Calculated properties

compound; case; method; remark; result
antiparallel bilayer of GaSe-type AlS on GaS in AbbA AccA stacking; bottom-up stacking notation, uppercase anions, strained into a commensurate 1×1 cell; HSE06-D3(BJ) on r2SCAN+rVV10 geometries; "not checked against measurements; sensitive to the layer spacing, which this method didn't relax"; energy difference from the AbbA BaaB stacking 82.10 meV per unit cell
bilayer of GaSe-type Ga2SeTe (Te-Ga-Ga-Se from the bottom) on GaSe-type Ga2SeTe (Se-Ga-Ga-Te from the bottom) in AbbA AccA stacking; atomic planes listed from the bottom, A/B/C for anions and a/b/c for cations; optB86b-vdW; "not checked against measurements; sensitive to the choice of valence shells"; "energy difference from the AbbA BaaB stacking 84.00 meV per unit cell; vertical separation between the closest atomic planes of neighboring layers 4.172 angstrom"